First-principles data

* Lu2Si2O7 in C2/m, Bi substituting for Si, 1 in 8: HSE06 cell length a 6.796 Å, unit-cell parameter b 8.973 Å, unit cell dimension c 4.807 Å, average distance from the dopant site to its 4 nearest neighbors 2.049 Å, relative change in volume per atom 2.881 %
* thortveitite-type calcium pyroarsenate, point defect H_O (site 1 of 3), substituted fraction x = 1/21: HSE06 net μ_spin per cell 1 μ_B, maximum site-projected spin moment 0.080 μ_B
* Sr₂CaPt₆PdB₂ in C2/m: r²SCAN mean density of states in a window of roughly ±0.4 eV centred on EF 0.225 states/eV per atom
* Mg₅Rh₆Sn in Cmmm: r²SCAN mean density of states in a window of roughly ±0.4 eV centred on EF 0.433 states/eV per atom
* Ti₂TaCu₆ in P6/mmm: EAM (force field) cell volume per atom 13.9 Å³/atom
* Ba₃SrNb₂O₉ in P3̄m1, point defect Sc_Ba (12-fold site), substituted fraction x = 1/9: r²SCAN net μ_spin per cell 1 μ_B, maximum site-projected spin moment 0.081 μ_B
* BaCuSbTe₃ in P2₁/m: PBEsol θD from the mean sound velocity 186.6 K
* InGa₂AlAs₄ in I4̄2m, point defect Pb_Ga, substituted fraction x = 1/10: HSE06 calculated widest band gap in the vicinity of the Fermi level 0.861 eV, calculated energy separation between the highest filled and lowest empty states 0.000 eV
* Pd₃Au₈ in C2/m, point defect V_Au⁰ (site 1 of 4), calculated in a cell of 33 atoms: HSE06 mean density of states in a window of roughly ±0.4 eV centred on EF 0.229 states/eV per atom
* NbAu₃ in P4/mmm, point defect Ag_Au (next to 8 Au and 4 Nb), substituted fraction x = 1/24: r2SCAN-L (remark: doubtful: it includes the strain energy of another functional's geometry) energy of substitution 0.35 eV
* HfTi3Al2 in P-3m1, V substituting for Hf, 1 in 6: HSE06 mean density of states in a window of roughly ±0.4 eV centred on EF 0.681 states/eV per atom
* ScHfZr₂ in Pnma, (001) face, 19.2 Å slab: PBEsol workfunction 3.22 eV
* Ga₃Al₅N₇As in Cm, point defect Zn_Ga (site 1 of 3), substituted fraction x = 1/6: optB88-vdW (remark: doubtful: it includes the strain energy of another functional's geometry) energy of substitution -0.13 eV
* La₂Rh₄AgSb₃ in P4̄m2, point defect V_La⁰, calculated in a cell of 30 atoms: r2SCAN+SOC mean density of states in a window of roughly ±0.4 eV centred on EF 0.604 states/eV per atom
* TaNi6Cu5 in P2/m, neutral Cu-on-Ni antisite (next to 7 Cu, 4 Ni and 1 Ta), 24-atom cell: HSE06 mean density of states in a window of roughly ±0.4 eV centred on EF 0.309 states/eV per atom
* Rh₅Sn in Cmmm, (010) face, 17.4 Å slab: HSE06 (remark: doubtful: it includes the strain energy of another functional's geometry) surface energy σ 2.51 J/m2
* Ba₂AuN₂ in P1̄, point defect V_Ba⁰, calculated in a cell of 30 atoms: r²SCAN mean outward displacement of first-shell atoms from the defect site 0.129 Å, largest host-atom relaxation distance 1.145 Å
* Ag₆GaAl in P4/mmm: MS1 mean density of states in a window of roughly ±0.4 eV centred on EF 0.285 states/eV per atom
* Nb3Te4 in P63/m, Na substituting for Nb, 1 in 18: r2SCAN+SOC mean density of states in a window of roughly ±0.4 eV centred on EF 0.378 states/eV per atom
* Cu₃AgSn₂S₄Se₂ in P1: PET-OMAD-S (machine-learned potential) transverse acoustic velocity vT in polycrystalline form 1.947 km/s, θD from the mean sound velocity 234.9 K
* ZrNi₃Ge₂ in P6₃/mmc, (101̄0) face, 3.4 Å slab: PBEsol mean density of states in a window of roughly ±0.2 eV centred on EF 0.882 states/eV per atom
* Mg2RhSi in P63/mmc: r²SCAN (remark: doubtful) mean density of states in a window of roughly ±0.4 eV centred on EF 0.202 states/eV per atom
* Mg₂SeTe in I4̄2d: HSE06 calculated band gap 3.22 eV
* PtTe in R3̄m: rMGGAC mean density of states in a window of roughly ±0.4 eV centred on EF 0.425 states/eV per atom